First-principles data

cubic Laves phase LaMg2, Cd on the Mg site, site fraction 1/16
functional: r2SCAN
density of states within about 0.4 eV of the Fermi level: 0.856 states/eV per atom

tetragonal PNbS4 (100) surface in I-4, 14.1-Å-thick slab
functional: r2SCAN
remark: doubtful: the cells may differ in a second way, such as a distortion that only some of them made, so their differences needn't come from the stated change
work function: 5.66 eV

cubic ordered Cd0.75Zn0.25Te in P-43m, neutral vacancy on the Te sublattice, 32-atom simulation cell, with respect to the elemental phases
functional: PET-OMAD-S (machine-learned potential)
formation energy: 2.38 eV

rhombohedral ZnMgSiGeO6 in R3, neutral vacancy on the Ge sublattice, 40 atoms/cell
functional: revPBE
calculated widest gap near the Fermi level: 2.474 eV
calculated gap between filled and empty levels: 0.000 eV

tetragonal NiLaSi (110) surface in I4_1md, 5.9-Å-thick slab
functional: PBE
surface energy: 1.14 J/m2

MnP-type platinum silicide (010) surface, 5.5-Å-thick slab
functional: PBE
mean distance to the nearest neighbour: 2.396 Å
distance between the film's outermost nuclei: 3.487 Å
shortest distance between two atoms: 2.383 Å

orthorhombic NiIrTi2Ge2 in Pmn2_1
functional: PET-OMat-S (machine-learned potential)
remark: without LO-TO splitting
highest zone-center phonon frequency: 295 cm-1

trigonal TiHf2Se6 in P-3m1
functional: PBE+D3(BJ)
lattice constant a: 3.648 Å
lattice constant c: 17.97 Å

tetragonal AlNiCo2 in I4/mmm
functional: PBEsol
calculated band gap: 0.00 eV

GeSb2SeTe3, neutral Ge antisite on the Te site (next to 3 Ge and 3 Sb) in a sheet, 28-atom simulation cell, with respect to the elemental phases
functional: PBE
formation energy: 1.26 eV

monoclinic Hf2S3O (001) surface in P2_1, 19.7-Å-thick slab
functional: PBE
ionization energy: 5.16 eV

Al4GeO8 in C2/m
functional: HSE06@PBE
calculated band gap: 5.54 eV